DFT-HSE06 run on interstitial O in amorphous In-Ga-Zn-O with an In:Ga:Zn atomic ratio of 10:1:1, at a site where it rests at charge 0 as a peroxide ion, with O bonded to Ga at 1.86 Å, In at 2.40 Å, and O bonded to Zn at 2.19 Å, In at 2.20 Å, In at 2.22 Å, Fermi level at the conduction band minimum, against ½O2 (remark: a learned potential made the glass; not checked against measurements, and a related check on crystals missed; one site in one model; a lower form exists) finished: formation energy of the defect in the -2 charge state = -0.82 eV
HSE06+D3(BJ) run on S_O defect near the amorphous Al2O3/1L MoS2 interface, 3.6 Å into the amorphous Al2O3 from interface 1, at a site bonded to 3 Al, Fermi level at the VBM of monolayer MoS2, against orthorhombic S8 and O2 molecules (remark: one site in one model; not checked against measurements) finished: formation energy, charge state 0 = 3.86 eV
DFT-r2SCAN run on Ge on Si's site near the interface of pseudomorphic Si0.75Ge0.25 on Si(001), 7.5 Å into the Si from interface 1, at a site bonded to 4 Si, Fermi level at the VBM of Si0.75Ge0.25, against Ge and Si (remark: one site in one model; not checked against measurements) finished: formation energy, charge state 0 = 0.03 eV
HISS run on oxygen interstitial near the heterointerface of an amorphous Al2O3 film on amorphous In3GaZn2O8, 2.3 Å into the amorphous Al2O3 from interface 1, bonded to 2 O at charge +2, bonded to 1 Al + 1 In + 1 Zn at charge -2, Fermi level at the VBM of amorphous In3GaZn2O8, against O2 molecules (remark: one site in one model; the defect moves or rebonds away from this site; not checked against measurements) finished: formation energy, charge state 0 = 1.40 eV
DFT-r2SCAN run on O vacancy near the amorphous Al2O3/β-Ga2O3(-201) interface, 1.4 Å into the amorphous Al2O3 from interface 1, at a site bonded to 3 Al, Fermi level at the VBM of β-Ga2O3, against O2 molecules (remark: one site in one model; a lower structure may be missing; not checked against measurements) finished: formation energy, charge state +2 = 1.30 eV
rev-vdW-DF2 run on I-precovered (5.6 atoms/nm²) Si termination of tetragonal WSi2(112) with one H adatom added, 1.24 nm² surface supercell (remark: this method missed its lab check on clean surfaces; the surface itself rearranges; the layer has a lower arrangement that the search missed; may include a further rebuilding of the surface) finished: formation energy E_f with respect to gaseous H2 = -0.24 eV, shift in adsorption energy vs. the clean surface (positive if weaker) = 0.33 eV
rev-vdW-DF2 run on CH adsorbed on Ir(111) precovered with 5.8 N per nm², 1.03 nm² cell (remark: this method missed its lab check on clean surfaces) finished: formation energy ΔEf with respect to gaseous CH4 and H2 = 1.13 eV, shift in adsorption energy vs. the clean surface (positive if weaker) = 0.72 eV
DFT-r2SCAN run on O vacancy near the a-Al2O3/c-In2O3(001) (bixbyite) interface, 1.1 Å into the amorphous Al2O3 from interface 2, at a site bonded to 3 Al + 1 In, Fermi level at the VBM of bixbyite In2O3, against O2 molecules (remark: one site in one model; not checked against measurements) finished: formation energy, charge state 0 = 5.55 eV
r2SCAN+rVV10 run on an N vacancy near the interface of h-BN on monolayer WSe2, 5.1 Å into the h-BN from interface 1, at a site bonded to 3 B, Fermi level at the VBM of monolayer WSe2, against N2 molecules (remark: one site in one model; not checked against measurements) finished: formation energy, charge state 0 = 8.00 eV
r2SCAN+rVV10//rev-vdW-DF2 run on Al(CH3CH(CH2)CH3)2 adsorbed on Al/Cu-terminated η2-CuAl(001) (axes b < c < a) (remark: the same calculation in rev-vdW-DF2 missed its lab check) finished: formation energy referenced to solid Al and gas-phase CH4 and H2 = 4.61 eV
rev-vdW-DF2 run on AlH2Cp adsorbed on Al-terminated Ni2Al3(10-11) (remark: this method missed its lab check; an adsorbate's ring lies on the surface, and has nearly left its metal) finished: formation energy (against AlH2Cp(g)) = -2.37 eV, formation energy referenced to solid Al and gas-phase CH4 and H2 = 4.22 eV
r2SCAN+rVV10//rev-vdW-DF2 run on adsorbed HCOO on Rh(211) with preadsorbed CO at 9.4 per nm², 1.07 nm² surface supercell (remark: the same calculation in rev-vdW-DF2 missed its lab check on clean surfaces; the slab's lower magnetic state isn't used) finished: formation energy referenced to gas-phase H2O, CH4 and H2 = 1.70 eV, shift in adsorption energy vs. the clean surface (positive if weaker) = 0.93 eV
DFT-HSE06 run on an interstitial N2 molecule in amorphous In-Ga oxide (In:Ga = 1:1), at a site beside a void where it rests at charge 0 as an N2 molecule, with N bonded to no metal, and N bonded to no metal, Fermi level at the conduction band minimum, against N2 gas (remark: a learned potential made the glass; not checked against measurements; without dispersion; one site in one model; includes a lasting rearrangement of the glass) finished: formation energy of the defect in the 0 charge state = 1.32 eV
HISS run on B on Si's site near the interface of SiO2 on Si0.75Ge0.25(001) strained to Si, 1.1 Å into the amorphous SiO2 from interface 1, at a site bonded to 4 O, Fermi level at the VBM of Si0.75Ge0.25, against α-rhombohedral B and Si (remark: one site in one model; not checked against measurements) finished: formation energy, charge state -1 = 2.95 eV
RPBE//rev-vdW-DF2 run on BBr2 adsorbed on Mo(111) (remark: the same calculation in rev-vdW-DF2 missed its lab check; some starts fell apart, so it may be short-lived) finished: formation energy referenced to gas-phase HBr, BH3 and H2 = -2.56 eV
rev-vdW-DF2 run on adsorbed CH3CH2CH2 on Al/Ru-terminated RuAl(110) (remark: this method missed its lab check) finished: formation energy ΔEf with respect to gaseous CH4 and H2 = 1.29 eV